{"compound": "(110) Hf3RuPd2 surface", "space_group": "P4/mmm", "system": "film 4.5 angstroms in thickness", "method": "LDA", "remark": "doubtful: it includes the strain energy of another functional's geometry", "surface energy [J/m^2]": 2.00}
{"compound": "(110) Mn3Co surface", "space_group": "P4/mmm", "system": "film 5.9 angstroms in thickness", "method": "PBEsol", "remark": "doubtful", "surface energy [J/m^2]": 2.64}
{"compound": "(100) Ta3NbN4 surface", "space_group": "Imm2", "system": "film 4.4 angstroms in thickness", "method": "r2SCAN", "remark": "doubtful: it includes the strain energy of another functional's geometry", "surface energy [J/m^2]": 3.43}
{"compound": "(110) Pt4Pd4Zn surface", "space_group": "I4/mmm", "system": "film 5.8 angstroms in thickness", "method": "PBEsol", "surface energy [J/m^2]": 1.98}
{"compound": "Cu8Se", "space_group": "I4/mmm", "system": "(100) surface, 11.7 Å film", "method": "LDA", "remark": "doubtful: it includes the strain energy of another functional's geometry", "surface energy [J/m^2]": 1.88}
{"compound": "(110) CuAuSn surface", "space_group": "F-43m", "system": "film 4.3 angstroms in thickness", "method": "r2SCAN+SOC", "surface energy [J/m^2]": 0.88}
{"compound": "(10-10) FeCo5 surface", "space_group": "P-3m1", "system": "film 10.2 angstroms in thickness", "method": "r2SCAN", "remark": "doubtful: it includes the strain energy of another functional's geometry", "surface energy [J/m^2]": 3.06}
{"compound": "(10-10) Y3ZnGa3Ge2 surface", "space_group": "P-62m", "system": "film 18.3 angstroms in thickness", "method": "PBEsol", "surface energy [J/m^2]": 1.15}